Calculated properties

Within ωB97X-D3(BJ), gaseous RhH(C2H4)(CH3)Cp is found to have a magnitude of the dipole moment of 1.44 D. Within PBEsol on r2SCAN geometries, interstitial Ru in a-C:H (36 at.% H) (mean over cells' lowest sites) (remark: not checked against measurements; the glass is a bond-switching model) is found to have a trap level Et − Ev (+1/0) of 0.49 eV and a trap level Et − Ev (0/-1) of 1.95 eV. The etch step (*Si)GeCl3 → *SiCl + GeCl2(g) (GeCl2 leaving) on Si(111) with a monolayer of H (one on each outermost Si atom) (1.15 nm² cell) was studied in r2SCAN+rVV10 (remark: this method missed its lab check on desorption), where its reaction energy for infinitely separated products equals 0.79 eV and its energy required to desorb the volatile reaction product equals 0.35 eV. Within rev-vdW-DF2, an ordered monolayer of the thiol C10H5F17S (R-SH → RS* + H*, R = 1H,1H,2H,2H-perfluorodecyl, H* on a surface anion) on pristine m-HfO₂(001) (1.9 molecules per nm², 1 per cell) (remark: not checked against measurements) is found to have an energy of reaction per attached molecule starting from the unfunctionalised substrate and the gas (negative if downhill) of -2.40 eV and an area-normalised energy of reaction between the uncoated substrate and the vapour (negative when exothermic) of -4.6 eV/nm². RP Ba₃Sn₂O₇ (stress-free, space group I4/mmm, the ideal Ruddlesden-Popper cell's axes a ≤ b) was studied in r2SCAN+rVV10, where its lattice parameter a equals 4.135 angstrom, its b-axis length equals 4.135 angstrom, its cell length c equals 21.506 angstrom and its volume per f.u. equals 183.89 Å3. Within RPBE ΔSCF on r2SCAN+rVV10 geometries, an O atom (in C4CrO4; bonded to C; one of 2 alike) of reacted Cr(CO)6 (split into C4CrO4 (on Ru) and 2 × CO (on Ru)) on clean (0001) surface of ruthenium (coverage 0.99 per nm²) (remark: not checked against measurements; other products may be lower; a charge-transfer final state, so the main line may lie higher) is found to have a chemical shift of the oxygen 1s binding energy relative to oxygen bonded to carbon in Cr(CO)₆ vapour, corrected by adding the work function of the adsorbate-free surface of -3.06 eV. The Vac_O–Hᵢ complex in zircon-type hafnium orthosilicate (charge -2, spin 1/2, about C1 symmetry, nucleus: O with 1 Si at 1.62 Å and 2 Hf at 2.17 to 2.19 Å, 3.7 Å from the atom with the most spin) was studied in r2SCAN on HSE06 geometries (remark: in a test radical the isotropic part was over 25% off the all-electron value), where its ¹⁷O hyperfine coupling (Axx + Ayy + Azz)/3 equals -13.6 MHz and its uniaxial hyperfine constant b of the oxygen-17 nucleus (A∥ = a + 2b) equals -2.79 MHz. Within DFT (PBEsol), Al₀.₆₇Sc₀.₃₃N (wurtzite), B content 8.33% of cation sites ((0001) film at +2% biaxial strain, one quasi-random Al28Sc16B4N48 cell) (remark: not checked against measurements) is found to have a piezoelectrically stiffened longitudinal sound velocity along the c axis of 7.75 km s⁻¹. Within PBE0-D3(BJ)//ωB97X-D3(BJ), the gas-phase dissociative electron attachment e⁻ + MoO(NMe2)2 → Mo(NMe2)2⁻ + O (remark: not checked against measurements) is found to have a thermodynamic energy threshold E_thr at 0 K of 6.11 eV. The Hᵢ–Hᵢ complex in 4H-carborundum (net spin 1 μB at charge -1 and 0 μB at charge -2) was studied in DD-r2SCAN (remark: one charge is never the lowest (negative U); the pair isn't bound at some charges), where its configuration-coordinate difference ΔQ between the q = -1 and q = -2 equilibrium geometries equals 1.10 amu^½ Å and its maximum displacement of any atom between the q = -1 and q = -2 geometries equals 0.22 angstrom. An O atom (bonded to 1 Ga and 2 Zn; 3.45 Å from the defect) at interstitial H (charge -1; as a hydroxyl; nearest metals Zn at 2.4 Å, Ga at 2.6 Å, Ga at 2.7 Å, Zn at 3.0 Å and Ga at 3.0 Å) in amorphous In-Ga-Zn oxide (In:Ga:Zn = 1:1:2) was studied in LAK on r2SCAN geometries (remark: such values missed their lab check; a learned potential made the glass; metals trap two of the electrons, and in HSE06 such forms are almost never as stable as charge +1), where its ¹⁷O QCC (C_Q) equals 5.49 MHz. Within DFT (PBEsol), tetragonal P42/nmc HfO₂ with Y substituting 3.12% of the cation sites and F substituting 1.56% of the anion sites (stress-free, one quasi-random Hf31YO63F cell) (remark: the same calculation in r2SCAN+rVV10 missed its lab check) is found to have a ΔE vs. Pca2_1 of 72.8 meV per formula unit.